DFT results

Mo(C6H6)(CO)3 adsorbed on Mo(110) precovered with 9.1 NH per nm², 1.75 nm² cell by RPBE//rev-vdW-DF2 (remark: the same calculation in rev-vdW-DF2 missed its lab check on clean surfaces; the layer rearranges into a lower form than its reference) → adsorbate binding energy (negative = attractive) -0.62 eV
SiH(NMe2)3 adsorbed on fluorinated anatase TiO2(101), with 5.2 terminal F and 5.2 bridging F per nm², molecular adsorption, coverage 0.86 nm⁻² by HSE06-D3//r²SCAN+rVV10 (remark: not checked against measurements; the program warned about an electronic state; the gap nearly closes, so it's sensitive to the cell and method; at best metastable, as a reacted form is lower in r2SCAN+rVV10) → electronic adsorption energy ΔE<sub>ads</sub>, exothermic negative -0.78 eV
EtSH adsorbed on AlN(10-10), with one NH2 on each top Al and one H on each top N, coverage 1.08 per nm², intact by r²SCAN+rVV10 (remark: not checked against measurements) → electronic adsorption energy ΔE<sub>ads</sub>, exothermic negative -0.47 eV
SiH<sub>3</sub>CH<sub>3</sub> on Si-terminated Mo<sub>3</sub>Si(110) with 3.0 preadsorbed CO per nm², surface cell area 1.35 nm² by optB88-vdW//rev-vdW-DF2 (remark: the same calculation in rev-vdW-DF2 missed its lab check on clean surfaces) → adsorbate binding energy (negative = attractive) -1.28 eV, change in adsorption energy relative to the clean surface (positive = weaker binding) 0.02 eV
AlCl3 adsorbed on the Al/Sc-terminated (111) surface of Al3Sc precovered with Al at 16.4 nm⁻², slab area 1.16 × 10⁻¹⁴ cm² per cell by RPBE//rev-vdW-DF2 (remark: the same calculation in rev-vdW-DF2 missed its lab check on clean surfaces; the surface itself rearranges; an adsorbed state may be short-lived) → adsorbate binding energy (negative = attractive) -1.00 eV, change in adsorption energy relative to the clean surface (positive = weaker binding) -0.10 eV
W(NtBu)2(NMe2)2 adsorbed on bare Cu2O(111), coverage 0.81 per nm², intact by rev-vdW-DF2//r²SCAN+rVV10 (remark: not checked against measurements) → electronic adsorption energy ΔE<sub>ads</sub>, exothermic negative -2.84 eV
HI on Si-terminated tetragonal WSi<sub>2</sub>(112) with 14.5 preadsorbed F atoms per nm², surface cell area 1.24 nm² by rev-vdW-DF2 (remark: this method missed its lab check on clean surfaces; the surface itself rearranges; the layer rearranges into a lower form than its reference; the layer has a lower arrangement that the search missed; may include a further rebuilding of the surface) → adsorbate binding energy (negative = attractive) -0.24 eV
Mo(N(CH3)2)4 adsorbed on Si-terminated tetragonal MoSi2(112) precovered with 4.8 CH3 per nm², surface cell area 1.65 nm² by rev-vdW-DF2 (remark: this method missed its lab check on clean surfaces) → adsorbate binding energy (negative = attractive) -0.79 eV